Formula	Space group	System	Method	Remark	Result
alpha-Al₂O₃	-	interstitial copper atom (Cuᵢ), lowest-energy structure on the migration pathway	HSE06 hybrid DFT	the supercell may bias an open shell's anisotropy; not checked against measurements	lowest principal value of the elastic dipole (positive if it expands the crystal) (charge +2, Fermi level at the valence band top) 6.4 eV; middle principal value of the elastic dipole (positive if it expands the crystal) (charge +2, Fermi level at the valence band top) 10.3 eV; highest principal value of the elastic dipole (positive if it expands the crystal) (charge +2, Fermi level at the valence band top) 38.9 eV
β-Ga₂O₃	-	substitutional platinum impurity at the gallium site (PtGa), ground-state structure at each charge state q	HSE06 hybrid DFT	the supercell may bias an open shell's anisotropy; not checked against measurements	lowest principal value of the elastic dipole (positive if it expands the crystal) (charge 0) 4.4 eV; middle principal value of the elastic dipole (positive if it expands the crystal) (charge 0) 5.3 eV; highest principal value of the elastic dipole (positive if it expands the crystal) (charge 0) 11.6 eV
4H-SiC	P6₃mc, No. 186	oxygen–hydrogen defect pair (O_C–Hᵢ), ground-state structure at each charge state q	r2SCAN meta-GGA	not checked against measurements	lowest principal value of the elastic dipole (positive if it expands the crystal) (charge +1, Fermi level at the valence band top) -3.3 eV; middle principal value of the elastic dipole (positive if it expands the crystal) (charge +1, Fermi level at the valence band top) 0.4 eV; highest principal value of the elastic dipole (positive if it expands the crystal) (charge +1, Fermi level at the valence band top) 18.1 eV
wurtzite GaN	P6₃mc, No. 186	interstitial silver atom (Agᵢ), ground-state structure at each charge state q	r2SCAN meta-GGA	not checked against measurements	lowest principal value of the elastic dipole (positive if it expands the crystal) (charge +1, Fermi level at the valence band top) 22.3 eV; middle principal value of the elastic dipole (positive if it expands the crystal) (charge +1, Fermi level at the valence band top) 23.8 eV; highest principal value of the elastic dipole (positive if it expands the crystal) (charge +1, Fermi level at the valence band top) 27.2 eV
Si₂N₂O	Cmc2₁, No. 36	oxygen vacancy (VO), ground-state structure at each charge state q	DD-r2SCAN	not checked against measurements	lowest principal value of the elastic dipole (positive if it expands the crystal) (charge +2, Fermi level at the valence band top) -4.4 eV; middle principal value of the elastic dipole (positive if it expands the crystal) (charge +2, Fermi level at the valence band top) 2.5 eV; highest principal value of the elastic dipole (positive if it expands the crystal) (charge +2, Fermi level at the valence band top) 7.5 eV
ZrSiO₄	I4₁/amd, No. 141	silicon vacancy (VSi), ground-state structure at each charge state q	HSEsol	a doubtful state; the supercell may bias an open shell's anisotropy; not checked against measurements	lowest principal value of the elastic dipole (positive if it expands the crystal) (charge -1, Fermi level at the valence band top) -3.9 eV; middle principal value of the elastic dipole (positive if it expands the crystal) (charge -1, Fermi level at the valence band top) 6.5 eV; highest principal value of the elastic dipole (positive if it expands the crystal) (charge -1, Fermi level at the valence band top) 12.3 eV
cubic Y₂O₃	-	hydrogen–hydrogen defect pair (Hᵢ–Hᵢ), ground-state structure at each charge state q	DD-r2SCAN	not checked against measurements	lowest principal value of the elastic dipole (positive if it expands the crystal) (charge 0) 3.1 eV; middle principal value of the elastic dipole (positive if it expands the crystal) (charge 0) 4.3 eV; highest principal value of the elastic dipole (positive if it expands the crystal) (charge 0) 7.6 eV
wurtzite AlN	P63mc	interstitial Pt, in the lowest form on its migration path	HSE06 hybrid DFT	not checked against measurements	lowest principal value of the elastic dipole (positive if it expands the crystal) (charge 0) 19.8 eV; middle principal value of the elastic dipole (positive if it expands the crystal) (charge 0) 20.4 eV; highest principal value of the elastic dipole (positive if it expands the crystal) (charge 0) 35.2 eV
theta-TaN	-	substitutional copper impurity at the tantalum site (CuTa)	r2SCAN meta-GGA	not checked against measurements	lowest principal value of the elastic dipole (positive if it expands the crystal) -12.4 eV; middle principal value of the elastic dipole (positive if it expands the crystal) 0.2 eV; highest principal value of the elastic dipole (positive if it expands the crystal) 0.2 eV
beta-Si3N4	P63/m	vacancy of N, in its lowest form at each charge	HSE06 hybrid DFT	not checked against measurements	lowest principal value of the elastic dipole (positive if it expands the crystal) (charge -1, Fermi level at the valence band top) -17.3 eV; middle principal value of the elastic dipole (positive if it expands the crystal) (charge -1, Fermi level at the valence band top) -6.8 eV; highest principal value of the elastic dipole (positive if it expands the crystal) (charge -1, Fermi level at the valence band top) 12.2 eV
diamond cubic Si	Fd-3m	O on Si's site, in its lowest form at each charge	DD-r2SCAN	-	lowest principal value of the elastic dipole (positive if it expands the crystal) (charge +1, Fermi level at the valence band top) -11.5 eV; middle principal value of the elastic dipole (positive if it expands the crystal) (charge +1, Fermi level at the valence band top) -0.7 eV; highest principal value of the elastic dipole (positive if it expands the crystal) (charge +1, Fermi level at the valence band top) 3.3 eV
zinc-blende GaP	F-43m	P on Ga's site, in its lowest form at each charge	r2SCAN meta-GGA	not checked against measurements	lowest principal value of the elastic dipole (positive if it expands the crystal) (charge 0) -3.4 eV; middle principal value of the elastic dipole (positive if it expands the crystal) (charge 0) -3.4 eV; highest principal value of the elastic dipole (positive if it expands the crystal) (charge 0) 5.9 eV
monoclinic ZrO₂	-	interstitial aluminum atom (Alᵢ), lowest-energy structure on the migration pathway	DFT (PBEsol)	not checked against measurements	lowest principal value of the elastic dipole (positive if it expands the crystal) (charge +3, Fermi level at the valence band top) -3.8 eV; middle principal value of the elastic dipole (positive if it expands the crystal) (charge +3, Fermi level at the valence band top) 7.4 eV; highest principal value of the elastic dipole (positive if it expands the crystal) (charge +3, Fermi level at the valence band top) 17.7 eV
zircon-type HfSiO₄	-	interstitial hydrogen atom (Hᵢ), ground-state structure at each charge state q	HSE06 hybrid DFT	not checked against measurements	lowest principal value of the elastic dipole (positive if it expands the crystal) (charge -1, Fermi level at the valence band top) -2.8 eV; middle principal value of the elastic dipole (positive if it expands the crystal) (charge -1, Fermi level at the valence band top) 4.5 eV; highest principal value of the elastic dipole (positive if it expands the crystal) (charge -1, Fermi level at the valence band top) 13.6 eV
diamond-cubic Ge	Fd3̄m, No. 227	carbon–fluorine defect pair (C_Ge–Fᵢ), ground-state structure at each charge state q	r2SCAN meta-GGA	-	lowest principal value of the elastic dipole (positive if it expands the crystal) (charge +1, Fermi level at the valence band top) -7.9 eV; middle principal value of the elastic dipole (positive if it expands the crystal) (charge +1, Fermi level at the valence band top) -7.5 eV; highest principal value of the elastic dipole (positive if it expands the crystal) (charge +1, Fermi level at the valence band top) 3.0 eV
HfO2	Pca21	F on O's site next to Si on Hf's site, in its lowest form at each charge	DD-r2SCAN	not checked against measurements	lowest principal value of the elastic dipole (positive if it expands the crystal) (charge +1, Fermi level at the valence band top) -1.1 eV; middle principal value of the elastic dipole (positive if it expands the crystal) (charge +1, Fermi level at the valence band top) 9.3 eV; highest principal value of the elastic dipole (positive if it expands the crystal) (charge +1, Fermi level at the valence band top) 9.6 eV
α-quartz SiO2	P3221	vacancy of O next to interstitial H, in its lowest form at each charge	DD-r2SCAN	not checked against measurements	lowest principal value of the elastic dipole (positive if it expands the crystal) (charge +1, Fermi level at the valence band top) -5.2 eV; middle principal value of the elastic dipole (positive if it expands the crystal) (charge +1, Fermi level at the valence band top) -1.9 eV; highest principal value of the elastic dipole (positive if it expands the crystal) (charge +1, Fermi level at the valence band top) 2.5 eV
cubic In₂O₃	-	interstitial fluorine atom (Fᵢ), ground-state structure at each charge state q	r2SCAN meta-GGA	not checked against measurements	lowest principal value of the elastic dipole (positive if it expands the crystal) (charge -1, Fermi level at the valence band top) 4.2 eV; middle principal value of the elastic dipole (positive if it expands the crystal) (charge -1, Fermi level at the valence band top) 8.1 eV; highest principal value of the elastic dipole (positive if it expands the crystal) (charge -1, Fermi level at the valence band top) 8.1 eV
HfZrO₄	Pc, No. 7	substitutional manganese impurity at the hafnium site (MnHf), ordered phase of the alloy, minimum-energy defect configuration at each q	HSE06 hybrid DFT	the supercell may bias an open shell's anisotropy; not checked against measurements	lowest principal value of the elastic dipole (positive if it expands the crystal) (charge 0) -11.0 eV; middle principal value of the elastic dipole (positive if it expands the crystal) (charge 0) -5.2 eV; highest principal value of the elastic dipole (positive if it expands the crystal) (charge 0) 3.0 eV
rutile SnO₂	P4₂/mnm, No. 136	fluorine–vacancy defect pair (FO–VSn), ground-state structure at each charge state q	DD-r2SCAN	not checked against measurements	lowest principal value of the elastic dipole (positive if it expands the crystal) (charge -3, Fermi level at the valence band top) 7.4 eV; middle principal value of the elastic dipole (positive if it expands the crystal) (charge -3, Fermi level at the valence band top) 10.7 eV; highest principal value of the elastic dipole (positive if it expands the crystal) (charge -3, Fermi level at the valence band top) 15.2 eV
zinc-blende SiGe	F-43m	interstitial O, an ordered alloy, in its lowest form at each charge	r2SCAN meta-GGA	not checked against measurements	lowest principal value of the elastic dipole (positive if it expands the crystal) (charge 0) 2.2 eV; middle principal value of the elastic dipole (positive if it expands the crystal) (charge 0) 2.5 eV; highest principal value of the elastic dipole (positive if it expands the crystal) (charge 0) 15.6 eV
zinc-blende InP	F-43m	Ge on P's site, in its lowest form at each charge	DD-r2SCAN	-	lowest principal value of the elastic dipole (positive if it expands the crystal) (charge 0) -0.4 eV; middle principal value of the elastic dipole (positive if it expands the crystal) (charge 0) 5.0 eV; highest principal value of the elastic dipole (positive if it expands the crystal) (charge 0) 5.0 eV
wurtzite ZnO	P6₃mc, No. 186	carbon–vacancy defect pair (CO–VO), lowest-energy structure on the migration pathway	HSE06 hybrid DFT	a rival form or path lies close; not checked against measurements	lowest principal value of the elastic dipole (positive if it expands the crystal) (charge 0) -1.5 eV; middle principal value of the elastic dipole (positive if it expands the crystal) (charge 0) 9.5 eV; highest principal value of the elastic dipole (positive if it expands the crystal) (charge 0) 11.1 eV
InGaZnO4	P2/m	interstitial Au, with its cations ordered, in the lowest form on its migration path	HSE06 hybrid DFT	depends on the cell's size; a rival form or path lies close; not checked against measurements	lowest principal value of the elastic dipole (positive if it expands the crystal) (charge +1, Fermi level at the valence band top) 20.3 eV; middle principal value of the elastic dipole (positive if it expands the crystal) (charge +1, Fermi level at the valence band top) 31.2 eV; highest principal value of the elastic dipole (positive if it expands the crystal) (charge +1, Fermi level at the valence band top) 35.9 eV